First-principles data

Within r2SCAN+rVV10//rev-vdW-DF2, CH3CO(ads) on W(110) (remark: the same calculation in rev-vdW-DF2 missed its lab check) is found to have an E_f [CH4(g)/H2O(g)/H2(g) reference] of 0.41 eV.
Within HISS, F at an interstitial site in amorphous In-Ga oxide (In:Ga = 3:1 at. ratio) (at a site where it rests at charge -1 as a fluoride ion, with F bonded to Ga at 2.06 Å, In at 2.15 Å, Fermi level at the conduction band minimum, against ½F2) (remark: a learned potential made the glass; not checked against measurements; one site in one model) is found to have an energy of formation for charge state -1 of -3.16 eV.
Within RPBE//rev-vdW-DF2, CHCHC(O)CHCHCCH(ads) on Mo(110) (remark: the same calculation in rev-vdW-DF2 missed its lab check) is found to have an E_f [CH4(g)/H2O(g)/H2(g) reference] of 7.39 eV.
CCHCCHO(ads) on Ru(10-11) was studied in rev-vdW-DF2 (remark: this method missed its lab check), where its E_f [CH4(g)/H2O(g)/H2(g) reference] equals 3.56 eV.
interstitial H near the Si(111)/SiO2 interface (0.1 Å into the amorphous SiO2 from interface 2, bonded to 2 Si at charge +1, bonded to 1 Si at charge -1, Fermi level at the VBM of Si, against H2 molecules) was studied in r²SCAN (remark: one site in one model; not checked against measurements), where its formation energy for a defect charge of +1 equals 0.74 eV, its formation energy for a defect charge of 0 equals 1.40 eV and its formation energy for a defect charge of -1 equals 2.00 eV.
interstitial oxygen near the interface between amorphous Al2O3 and the underlying amorphous InGa3Zn2O8 (0.9 Å into the amorphous InGa3Zn2O8 from interface 2, bonded to 1 Al + 1 In + 1 O at charge +2, bonded to 1 Ga + 1 In + 1 Zn at charge -2, Fermi level at the VBM of amorphous InGa3Zn2O8, against O2 molecules) was studied in HISS (remark: one site in one model; not checked against measurements), where its formation energy for a defect charge of +1 equals 0.04 eV and its formation energy for a defect charge of 0 equals 1.05 eV.
NCHCHN* on Al/Ni-terminated NiAl(110) was studied in RPBE//rev-vdW-DF2 (remark: the same calculation in rev-vdW-DF2 missed its lab check), where its E_f [NH3(g)/CH4(g)/H2(g) reference] equals 4.20 eV.
SiH2Cl_ad on the NiSi(111) facet terminated by both Ni and Si and already bearing CH2CHCH2 at a surface density of 1.7 nm⁻² (1.16 nm² cell) was studied in r2SCAN+rVV10//rev-vdW-DF2 (remark: the same calculation in rev-vdW-DF2 missed its lab check on clean surfaces), where its E_f [SiH4(g)/HCl(g)/H2(g) reference] equals -1.90 eV and its adsorption energy relative to that on the clean surface (positive = destabilized) equals -0.02 eV.
cyclo[CCH2CH2CHCHCH2CH2CH] adsorbed on Ir(111) precovered with 5.0 O per nm² (1.61 nm² cell) was studied in rev-vdW-DF2 (remark: this method missed its lab check on clean surfaces), where its energy of formation from CH4(g) and H2(g) equals 6.41 eV.
Within HISS, N_O in amorphous In-Ga-Zn-O (In:Ga:Zn = 2:1:2) (at an O site originally bonded to Zn at 1.98 Å, In at 2.08 Å, In at 2.09 Å, Fermi level at the conduction band minimum, against ½N2 and ½O2) (remark: a learned potential made the glass; not checked against measurements, and a related check on crystals missed; one site in one model) is found to have an energy of formation for charge state +1 of 6.02 eV and an energy of formation for charge state -1 of 3.75 eV.
cyclo[CH2CH2CHCHCH] adsorbed on Si-terminated MnP-type RhSi(011) (axes b < a < c) was studied in optB88-vdW//rev-vdW-DF2 (remark: the same calculation in rev-vdW-DF2 missed its lab check), where its energy of formation from CH4(g) and H2(g) equals 4.02 eV.
Within DD-PBE0, fluorine substituting for oxygen in amorphous Ga2O3 (at an O site originally bonded to Ga at 1.82 Å, Ga at 1.91 Å, Ga at 1.95 Å, Fermi level at the conduction band minimum, against ½F2 and ½O2) (remark: a learned potential made the glass; not checked against measurements; one site in one model; the ion has left its site, so it's more like an interstitial near a neutral vacancy) is found to have an energy of formation for charge state -1 of 0.11 eV.
Within HSE, the +2 charge state of the peroxide created when holes self-trap in amorphous 5:1:6 In-Ga-Zn oxide (on atoms within a few Å of an O site at the top of the valence band, originally bonded to Zn at 1.99 Å, Zn at 2.01 Å, In at 2.10 Å, Zn at 2.17 Å, Fermi level at the conduction band minimum, against the perfect film) (remark: a learned potential made the glass; not checked against measurements, and a related check on crystals missed; one site in one model) is found to have an energy of formation for charge state +2 of 3.26 eV.
Within HISS, an O vacancy holding one H in amorphous In-Ga-Zn oxide (In:Ga:Zn = 4:1:1) (mean over sites, Fermi level at the conduction band minimum, against ½O2 and ½H2) (remark: a learned potential made the glass; not checked against measurements; some of its traps are shallow in r2SCAN, and may ionise in a larger cell) is found to have an energy of formation for charge state -1 of 4.92 eV.
Within r2SCAN+rVV10//rev-vdW-DF2, Rh(cod)Cp adsorbed on Rh(211) (cod: 1,5-cyclooctadiene) (remark: the same calculation in rev-vdW-DF2 missed its lab check; the slab's lower magnetic state isn't used) is found to have a formation energy (against Rh(cod)Cp(g)) of -3.76 eV and a formation energy relative to Rh(s), CH4(g) and H2(g) of 11.85 eV.
low-density a-InGaZnO4 (5.24 g/cm³) with interstitial O (at a site where it rests at charge 0 as a peroxide ion, with O bonded to Ga at 1.91 Å, Ga at 1.95 Å, and O bonded to In at 2.17 Å, Fermi level at the conduction band minimum, against ½O2) was studied in HISS (remark: a learned potential made the glass; not checked against measurements, and a related check on crystals missed; one site in one model), where its energy of formation for charge state 0 equals 1.19 eV and its energy of formation for charge state -2 equals -1.46 eV.
Within HISS, interstitial H near the interface of Al2O3 on As-terminated In0.5Ga0.5As(001) (0.3 Å into the amorphous Al2O3 from interface 2, the lower As-terminated (001) face of In0.5Ga0.5As against Al2O3, bonded to 1 O at charge +1, bonded to 2 Al at charge -1, Fermi level at the VBM of In0.5Ga0.5As, against H2 molecules) (remark: one site in one model; includes a wider rearrangement of the stack; not checked against measurements) is found to have a formation energy for a defect charge of +1 of -0.14 eV.
Within DD-PBE0, N on O's site in amorphous In-Ga oxide (In:Ga = 2:1) (at an O site originally bonded to Ga at 1.85 Å, Ga at 1.87 Å, In at 2.30 Å, Fermi level at the conduction band minimum, against ½N2 and ½O2) (remark: a learned potential made the glass; not checked against measurements, and a related check on crystals missed; one site in one model; may include the glass's own relaxation) is found to have an energy of formation for charge state +1 of 5.50 eV and an energy of formation for charge state -1 of 3.86 eV.
substitutional Cl on the O site in amorphous In-Zn-O (In:Zn = 1:3) (at an O site originally bonded to Zn at 1.97 Å, Zn at 1.99 Å, Zn at 2.06 Å, In at 2.22 Å, Fermi level at the conduction band minimum, against ½Cl2 and ½O2) was studied in r²SCAN (remark: a learned potential made the glass; not checked against measurements; one site in one model; in a larger cell the conduction band may take its electrons), where its energy of formation for charge state -1 equals 4.18 eV.
O at an interstitial site in amorphous Ga-Zn oxide (Ga:Zn = 2:1 at. ratio) (at a site where it rests at charge 0 as a peroxide ion, with O bonded to Ga at 1.89 Å, Zn at 2.10 Å, and O bonded to Ga at 1.95 Å, Zn at 2.16 Å, Zn at 2.22 Å, Fermi level at the conduction band minimum, against ½O2) was studied in HSE (remark: a learned potential made the glass; not checked against measurements, and a related check on crystals missed; one site in one model; includes a lasting rearrangement of the glass), where its energy of formation for charge state 0 equals 1.03 eV and its energy of formation for charge state -2 equals -2.39 eV.
Within r2SCAN+rVV10//rev-vdW-DF2, CH2C(CH2)NH2(ads) on β-Mo2N(001) (Mo/N-term.) (remark: the same calculation in rev-vdW-DF2 missed its lab check; the program warned about an electronic state) is found to have an E_f [CH4(g)/NH3(g)/H2(g) reference] of 1.34 eV.
Within rev-vdW-DF2, cyclo[CCHCH2CH2CHCH] adsorbed on Co(0001) (remark: this method missed its lab check) is found to have an energy of formation from CH4(g) and H2(g) of 5.53 eV.
the Al-terminated Al3Ta(110) surface with adsorbed Al(N(CH3)2)F was studied in r2SCAN+rVV10//rev-vdW-DF2 (remark: the same calculation in rev-vdW-DF2 missed its lab check), where its formation energy referenced to solid Al and gas-phase CH4, NH3, HF and H2 equals -1.17 eV.
the CNH/HfSi(210) adsorption system (Si-terminated surface, crystal axes chosen so that b < c < a) was studied in optB88-vdW//rev-vdW-DF2 (remark: the same calculation in rev-vdW-DF2 missed its lab check), where its E_f [CH4(g)/NH3(g)/H2(g) reference] equals 1.55 eV.